wurtzite-derived Mg2PN3, Ga_P defect, 1-in-6 replacement / GGA-PBEsol (remark: doubtful: the moment doesn't fit the electron count, so bands are partly filled on this k-mesh) / net spin magnetisation per cell: 1.432 Bohr magnetons / largest on-site spin moment: 0.212 Bohr magnetons
tetragonal Nb7Mo (1 0 0) surface in I4/mmm, No. 139, film thickness 11.5 Å / SG4 / vacuum work function: 4.5 eV